{"compound": "4H-SiC", "system": "Si monovacancy next to the O interstitial (V_Si–O_i), 4H polytype, charge +1, spin 1/2, on the hexagonal site of Si, about Cs symmetry, nucleus: C with 4 Si at 1.88 to 1.89 Å, 2.89 Å from the atom with the most spin", "method": "DFT-HSE06", "remark": "a lower, rearranged state exists", "isotropic ¹³C hyperfine coupling constant [MHz]": 15.7, "b(¹³C) (where A∥ = a + 2b) [MHz]": 4.31, "Voronoi spin population of the atom [electrons]": 0.039, "atomic s spin population ρ_s (PAW sphere) [electrons]": 0.003, "local p-channel spin population (PAW-sphere projection) [electrons]": 0.022}
{"compound": "cubic diamond (C)", "system": "vacancy next to the H interstitial (V_C–H_i), charge 0, spin 3/2, about C3v symmetry, nucleus: C with 4 C at 1.53 to 1.55 Å, 2.39 Å from the atom with the most spin, mean of 9 alike", "method": "PBEsol on HSE06 geometries", "remark": "a state with opposed spins is lower; not HSE06's ground state", "isotropic ¹³C hyperfine coupling constant [MHz]": 10.8, "b(¹³C) (where A∥ = a + 2b) [MHz]": 1.89, "Voronoi spin population of the atom [electrons]": 0.043}